[r2SCAN+rVV10] Zr₄V₃N₇ (R3m): DOS within ~0.4 eV of E_F = 0.540 states/eV per atom
[PBEsol] Ni₆In₂SnSb (P6̄m2), cobalt on the nickel site (Co_Ni) (next to 2 In, 6 Ni and 3 Sb), on 1 of 24 sublattice sites: DOS within ~0.4 eV of E_F = 0.641 states/eV per atom
[PBEsol] La6PtZn5 (C2/m): DOS within ~0.4 eV of E_F = 0.862 states/eV per atom
[rMGGAC] D022 NbPd₃ (I4/mmm): DOS within ~0.4 eV of E_F = 0.491 states/eV per atom
[vdW-DF-cx] Y₂IrPdC (P4/mmm): DOS within ~0.4 eV of E_F = 0.411 states/eV per atom
[LDA] Sn₅Ge₇ (P3), boron on the germanium site (B_Ge) (next to 4 Sn), on 1 of 21 sublattice sites: DOS within ~0.4 eV of E_F = 0.143 states/eV per atom
[PBEsol] La₂Pt₃MnSi₄ (P4̄m2): DOS within ~0.4 eV of E_F = 0.549 states/eV per atom, spin polarization ratio near the Fermi energy = 2.10 %, largest local spin magnetic moment μ_spin = 2.737 μ_B
[HSE06] ZrNiCu₄ (F4̄3m), neutral nickel antisite on the copper site (Ni_Cu), 24-atom host supercell: DOS within ~0.4 eV of E_F = 0.354 states/eV per atom
[HSE06] hcp Al, substitutional lead impurity (Pb_Al), on 1 of 48 sublattice sites: DOS within ~0.4 eV of E_F = 0.399 states/eV per atom
[optB88-vdW] Sc₂Pt₅Ge (Pbam): DOS within ~0.4 eV of E_F = 0.584 states/eV per atom
[optB88-vdW] HfZrW₂C₄ (C2/m), neutral zirconium antisite on the tungsten site (Zr_W), 32-atom host supercell: DOS within ~0.4 eV of E_F = 0.302 states/eV per atom
[optB88-vdW] Hf₆VC₇ (C2/m), neutral hafnium-site vacancy (v_Hf) (site 3 of 3), 42-atom host supercell (remark: doubtful: the average over energy may be far from the value at the Fermi level itself, and can even change the other way): DOS within ~0.4 eV of E_F = 0.233 states/eV per atom